{"compound": "orthorhombic LaYO3", "space_group": "Pnma", "method": "r2SCAN, of the electrons alone, at long wavelengths", "index of refraction": 2.061, "optical anisotropy Δn": 0.062}
{"compound": "monoclinic GaBr2O4(ClO2)", "space_group": "#11", "method": "r2SCAN, of the electrons alone, at long wavelengths", "index of refraction": 1.676, "optical anisotropy Δn": 0.347}
{"compound": "rhombohedral calcium aluminum vanadium oxide (Ca2AlVO6)", "space_group": "#148", "method": "r2SCAN, of the electrons alone, at long wavelengths", "index of refraction": 2.379, "optical anisotropy Δn": 0.008}
{"compound": "K4SiO4", "space_group": "P21/c", "method": "r2SCAN, of the electrons alone, at long wavelengths", "index of refraction": 1.577, "optical anisotropy Δn": 0.009}
{"compound": "Zn(SeCN)2", "space_group": "I-4", "method": "r2SCAN, of the electrons alone, at long wavelengths", "index of refraction": 1.823, "optical anisotropy Δn": 0.057}
{"compound": "monoclinic praseodymium scandium rhodium oxide (Pr2ScRhO6)", "space_group": "#14", "method": "PBEsol, of the electrons alone, at long wavelengths", "index of refraction": 2.478, "optical anisotropy Δn": 0.055}
{"compound": "cubic CsBF4", "space_group": "#216", "method": "LDA, of the electrons alone, at long wavelengths", "index of refraction": 1.415, "optical anisotropy Δn": 0.000, "expt.": "CsBF4 (orthorhombic, Pnma): refractive index = 1.35 (single value listed)"}
{"compound": "monoclinic potassium cadmium tin sulfide (K2CdSnS4)", "space_group": "#7", "method": "r2SCAN, of the electrons alone, at long wavelengths", "index of refraction": 2.049, "optical anisotropy Δn": 0.086}
{"compound": "rhombohedral CaZr(BO3)2", "space_group": "#148", "method": "r2SCAN, of the electrons alone, at long wavelengths", "index of refraction": 1.813, "optical anisotropy Δn": 0.134}
{"compound": "scheelite-type KTcO4", "space_group": "I41/a", "method": "r2SCAN, of the electrons alone, at long wavelengths", "index of refraction": 1.647, "optical anisotropy Δn": 0.040}
{"compound": "orthorhombic silver cadmium indium sulfide (AgCd2InS4)", "space_group": "#31", "method": "r2SCAN, of the electrons alone, at long wavelengths", "index of refraction": 2.421, "optical anisotropy Δn": 0.022}
{"compound": "Li2CuAs", "space_group": "F-43m", "method": "r2SCAN, of the electrons alone, at long wavelengths", "index of refraction": 3.630, "optical anisotropy Δn": 0.000}